Calculated properties

non-crystalline Ga-Zn oxide of metal composition Ga:Zn = 1:5, Ga atom (bonded to 4 O; 3.44 Å from the defect) at interstitial H (charge -1; as H on metal; nearest metals Zn at 1.6 Å, Zn at 1.7 Å, Zn at 2.8 Å, Zn at 3.1 Å and Zn at 3.2 Å) | r2SCAN meta-GGA (remark: not checked against measurements; a learned potential made the glass; usually not the lowest form at this charge; includes a lasting rearrangement of the glass; without the cell's charged background, about 0.2 eV higher per unit of positive charge; with the core hole its sign may differ) | initial-state Ga 1s binding energy relative to the average for gallium in the defect-free film 0.10 eV | initial-state contribution to the Ga 1s binding energy shift, referenced to the same atom with no defect present 0.09 eV